SmNi2P2 [Fmmm] was studied in HSE03, where its net magnetization equals 0.00 μB/atom.
FeCu₂In₄ [I4/mmm] was studied in LDA (remark: not the ground state; doubtful: the run may have ended in a false, metastable or unconverged electronic or spin state), where its net magnetization equals 0.00 μB/atom.
Within TASK, NiPtBr₆ [R-3] (remark: not the ground state) is found to have a net magnetization of 0.25 μB/atom.
Within PBEsol, MgTi₂Au₃ [P4/mmm] is found to have a net magnetization of 0.17 μB/atom.